Computed values

compound	symmetry	system	theory	remark	energy relative to the unstrained cell [meV/atom]	mean in-plane stress, positive in tension [GPa]
Rb2Pt3S4	Fmmm	-1% biaxial strain in the (001) plane	MACE-MPA-0 (machine-learned potential)	doubtful: it relaxed to a cell whose proportions differ from the given one's by over 8%	1.388	-0.870